Within LAK on r2SCAN geometries, an O atom (bonded to 3 In and 1 Ga; 3.22 Å from the defect) at an O vacancy (charge 0; the missing O was bonded to 3 In; nearest metals In at 1.7 Å, In at 1.9 Å, In at 2.6 Å, Ga at 3.4 Å and Ga at 3.5 Å) in amorphous oxide of In and Ga in the atomic ratio 1:1 (remark: such values missed their lab check; a learned potential made the glass) is found to have a ¹⁷O NMR quadrupolar coupling parameter C_Q of 0.98 MHz.
gaseous ZnH(OMe) (name: hydrido(methoxo)zinc) was studied in ωB97M-V//ωB97X-D3(BJ) (remark: not checked against measurements), where its vertical ionisation energy (VIE) equals 9.71 eV and its AIE equals 9.30 eV.
Within GGA-PBEsol, a Co interstitial in diamond (C) (in the lowest form on its migration path) (remark: a rival form or path lies close; the same calculation in r2SCAN missed its lab check) is found to have a lowest eigenvalue of the elastic dipole tensor in charge state +1, with the Fermi level at the VBM (positive for lattice expansion) of 28.3 eV, a middle of the three eigenvalues of the elastic dipole P, charge state q = +1, Fermi level pinned at the VBM, P > 0 for expansion of 38.9 eV and a P$_{max}$(q = +1, E$_{F}$ = E$_{VBM}$), largest eigenvalue of the elastic dipole tensor (positive = expansion) of 53.4 eV.
the splitting of molecularly adsorbed O$_{2}$ into 2 O adatoms on the Si-terminated (112) facet of tetragonal-phase WSi$_{2}$ was studied in harmonic transition-state theory on optB88-vdW//rev-vdW-DF2 (remark: the same calculation in rev-vdW-DF2 missed its lab check on barriers; the surface itself rearranges; it probably has a faster way to split; no saddle, as the path falls straight to the products; a reactant or product has no intact minimum), where its log10 of the backward rate constant in site⁻¹ s⁻¹ at 300 °C and unit coverages equals -20.2.
Si–H bond cleavage in SiH(SiH$_{3}$)$_{2}$-H (Si cluster model) by H2O in aqueous solution (no further explicit waters, etchant at 1 mol/L, direct path with no adduct) was studied in ωB97M-V/SMD//B3LYP-D4 (remark: this method missed its lab check), where its Gibbs free energy of the reactant complex relative to the separated reactants at 25 °C equals 10.6 kJ/mol, its ΔG‡ vs. separated reactants (Si–O formation, Si–H cleavage, H transfer, 25 °C) equals 179.6 kJ/mol and its ΔG(separated reactants → product complex) at 25 °C equals -29.2 kJ/mol.
the gas-phase reaction Zr(OMe)3(OiPr) → ZrH(OMe)3 + Me2CO was studied in CCSD(T)//PBE0-D3(BJ) (remark: not checked against measurements), where its enthalpy change of the reaction at 298 K equals 220.5 kJ/mol.
Within rev-vdW-DF2, transfer of CH$_{2}$CHCH from adsorbed Ir(CH$_{2}$CHCH) to the Ir(211) surface, leaving an Ir adatom (remark: this method puts whole depositions too far uphill) is found to have a reaction energy at infinite separation of the adsorbed species of 0.03 eV.
Within r2SCAN + Landauer transport, Zn substituting for Si at the (110) twin boundary in MnP-type NiSi (1.47 solute atoms per nm²) (remark: this method missed its lab check on pure metals' clean boundaries; may not be converged) is found to have a RA_doped − RA_clean of 0.050 fΩ m², a specific resistance of 1.22 fΩ m², an average probability of electron reflection of 42.4 % and a Landauer conductance per unit area of 0.3485 ×10¹⁵ S/m².
Within CCSD(T)//PBE0-D3(BJ), the gas-phase reaction Al(C2H5)2(EtCp) → Al(cyclo[C(CH2CH2)CHCHCHCH])(C2H5) + C2H6 (remark: the same calculation in ωB97M-V missed its lab check on main-group barriers) is found to have an activation enthalpy at 298 K (one step) of 207.7 kJ/mol.
Within r²SCAN, an O atom (bonded to 2 In and 2 Zn; to 2 In and 1 Zn without the defect; 3.13 Å from the defect) at an O vacancy holding one H (charge -1; as H on metal; the missing O was bonded to 2 In and 2 Zn; nearest metals Zn at 1.9 Å, In at 1.9 Å, Zn at 2.3 Å, In at 2.6 Å and Zn at 3.7 Å) in a-In–Ga–Zn–O with cation ratio In:Ga:Zn = 2:1:3 (remark: such values missed their lab check; a learned potential made the glass; it may ionize in a larger cell; metals trap two of the electrons, and in HSE06 such forms are almost never as stable as charge +1; the sign means little, as η is near 1) is found to have a ¹⁷O NMR quadrupolar coupling parameter C_Q of -3.32 MHz and a quadrupolar asymmetry of 0.98.
The reaction Si-H* + aniline → Si-NHPh* + H2 on H-passivated Si(110) with a single H bonded to every outermost Si atom (1.25 nm² cell) was studied in r2SCAN+rVV10 (remark: this method missed its lab check on barriers), where its energy barrier with respect to the adsorbed state equals 2.25 eV and its energy of the transition state with respect to the separated reactants equals 1.76 eV.
Within HSE06 on r2SCAN geometries, an O atom (neighbours Ga at 1.88 Å (which has 4 O), Zn at 1.98 Å (3 O), Zn at 2.04 Å (4 O), In at 2.37 Å (5 O); 3.19 Å from the defect) at an O vacancy (charge +1; the missing O was bonded to 1 In and 2 Zn; nearest metals Zn at 1.9 Å, Zn at 2.0 Å, In at 2.7 Å, Ga at 3.6 Å and Zn at 3.6 Å) in melt-quenched amorphous InGaZnO$_{4}$ (quench rate 270 K/ps) (remark: a learned potential made the glass; this form is never the stable one in HSE06) is found to have a s-channel spin population in the atom's projector augmented-wave sphere of 0.006 electrons and a n$_{p}$↑ − n$_{p}$↓ within the atomic PAW sphere of 0.043 electrons.